Calculated properties

At the r²SCAN level, a Zn-for-Ga substitution (ZnGa) (site 1 of 3) in orthorhombic Au3Ga4SbSr2 (C222, no. 21) (1 in every 12 substituted) shows an a of 6.342 Å, a b of 6.404 Å, a lattice parameter c of 10.97 Å, a mean distance between the dopant and its 4 nearest neighbours of 2.633 Å and a ΔV/V (per-atom volumes) of -0.080 %.